DFT results

- Pt₃NiAl₄ (space group P4/mmm): r²SCAN+rVV10 density of electronic states g(E) within roughly 0.4 eV on either side of the Fermi level 0.376 states/eV per atom
- GeSiC (space group I4̄m2), As_Si, 1 in 10: DFT-LDA density of electronic states g(E) within roughly 0.4 eV on either side of the Fermi level 0.155 states/eV per atom
- Ti₂AlN (space group P6₃/mmc): rev-vdW-DF2 density of electronic states g(E) within roughly 0.4 eV on either side of the Fermi level 0.451 states/eV per atom
- Y₂Pt₉Ag (space group P4/mmm), neutral Pt_Y, 24-atom cell: r2SCAN meta-GGA density of electronic states g(E) within roughly 0.4 eV on either side of the Fermi level 0.879 states/eV per atom
- Li₂BaMg₂Si₂ (space group R3̄m): HSE06 hybrid DFT density of electronic states g(E) within roughly 0.4 eV on either side of the Fermi level 0.074 states/eV per atom
- Pd3In2S2 (space group R-3m), N substituting for S, 1 in 8: SG4 density of electronic states g(E) within roughly 0.4 eV on either side of the Fermi level 0.410 states/eV per atom
- IrRhZnAl (space group F4̄3m), Ni_Rh, 1 in 8: r²SCAN+rVV10 density of electronic states g(E) within roughly 0.4 eV on either side of the Fermi level 0.259 states/eV per atom
- W₃MoGeSi₇ (space group Imm2), neutral V_W (next to 2 Ge and 8 Si), 36-atom cell: SCAN+rVV10 density of electronic states g(E) within roughly 0.4 eV on either side of the Fermi level 0.116 states/eV per atom
- Ca2MnAlO5 (space group Ima2), N substituting for O (next to 2 Al), 1 in 20: DFT (PBEsol) (remark: doubtful: it relaxed to a cell whose proportions differ from the given one's by over 8%) density of electronic states g(E) within roughly 0.4 eV on either side of the Fermi level 0.097 states/eV per atom, spin polarization near the Fermi level 62.79 %, total magnetization of the cell 14.95 μB, highest spin moment of any atom 3.142 μB
- HfNb₂C₃ (space group P3̄m1), Ta_Nb, 1 in 8: HISS+SOC density of electronic states g(E) within roughly 0.4 eV on either side of the Fermi level 0.225 states/eV per atom
- Ca₂Ir₂GeSi (space group P4mm): HSE06 hybrid DFT density of electronic states g(E) within roughly 0.4 eV on either side of the Fermi level 0.387 states/eV per atom
- VHf4TaC6 (space group P1), neutral Hf vacancy (site 2 of 4), 36-atom cell: vdW-DF density of electronic states g(E) within roughly 0.4 eV on either side of the Fermi level 0.263 states/eV per atom
- MoSi2-type Ti2Pd (space group I4/mmm): HISS density of electronic states g(E) within roughly 0.4 eV on either side of the Fermi level 0.481 states/eV per atom
- Pd₅ZnP (space group P4/mmm), Cl_P, 1 in 4: DFT (PBEsol) density of electronic states g(E) within roughly 0.4 eV on either side of the Fermi level 0.406 states/eV per atom
- L12 Mn₃Ge, Cd_Mn, 1 in 24: r2SCAN meta-GGA density of electronic states g(E) within roughly 0.4 eV on either side of the Fermi level 0.750 states/eV per atom, spin polarization near the Fermi level -28.26 %, total magnetization of the cell 71.01 μB, highest spin moment of any atom 3.361 μB
- Zr₂V₃W (space group R3̄m), neutral Zr_V, 24-atom cell: DFT (PBEsol) density of electronic states g(E) within roughly 0.4 eV on either side of the Fermi level 1.323 states/eV per atom